Q: What does r2SCAN give for substitutional silicon on the phosphorus site (Si_P) in monoclinic AsIn5P2Sb2 [Cm] (1 in 6)?
A: The lattice constant a is 7.584 Å, the unit cell dimension b is 22.03 Å, the lattice parameter c is 4.368 Å, the average nearest-neighbor distance at the 4-coordinate dopant site is 2.578 Å and the ΔV_atom/V_atom is 0.167 %.

Task: estimate the r²SCAN+SOC result for the (100) surface of La2Al2Ge [Cmcm] (8.2 Å film) (remark: doubtful: the cells may differ in a second way, such as a distortion that only some of them made, so their differences needn't come from the stated change).
Answer: electron work function 3.2 eV

Q: What does MS0 give for orthorhombic AsCa2MgSb [Cmc2_1] (remark: doubtful: it includes the strain energy of another functional's geometry)?
A: The formation energy per atom is -1.0 eV per atom.

Q: What does HSEsol give for a sheet of monoclinic HfS6VZr [Cm] (2 layers)?
A: The total magnetic moment per atom is 0.1 μB per atom.